Simulation summary

DFT (LDA) run on InAlBP₃ (space group P3m1, #156), same cell size and shape as InAlBAs₃ (remark: without LO-TO splitting) finished: top zone-centre optical mode = 648 1/cm
DFT-PBEsol run on MgZn4O5 (space group R3m) finished: average volume per atom = 11.8 Å³/atom
PET-MAD-S 1.6 (machine-learned potential) run on SrLa₂Zn₃ (space group P4/mmm, #123) finished: bulk modulus B = 38 GPa
DFT-r2SCAN run on VMoC₂ (space group R3m, #160) finished: density of electronic states g(E) within roughly 0.2 eV on either side of the Fermi level = 0.481 states/eV per atom, ⟨vF⟩ = 3.768 10⁵ m/s, orientationally averaged unscreened plasma frequency = 4.430 eV, Drude ħω_p (ab-plane component) = 4.043 eV, Drude ħω_p (c-axis component) = 5.118 eV, mean ρ0 × λ over crystal directions = 10.15 10⁻¹⁶ Ω m²
rMGGAC run on InAl₃Ga₃P₄Sb₃ (space group Cm, #8), +3% biaxial strain parallel to (001) finished: calculated direct band gap = 1.002 eV
PET-OMat-S (machine-learned potential) run on wurtzite CdSe (space group P63mc), +2% biaxial strain in the (10-10) plane finished: E_strain = 4.896 meV atom⁻¹, average in-plane stress (tensile positive) = 1.279 GPa
MACE-MPA-0 (machine-learned potential) run on Rb₂AuInBr₄ (space group P2/m, #10) finished: E_form = -1.14 eV/atom
PET-OMAD-S (machine-learned potential) run on Ba₃SSe₂ (space group Immm, #71) finished: Hill shear modulus = 21.50 GPa, VRH Young's modulus = 54.63 GPa, νH = 0.270, speed of sound (longitudinal, polycrystalline) = 3.743 km/s, polycrystalline shear wave velocity = 2.100 km/s, Debye temperature from elastic wave velocities = 214.4 K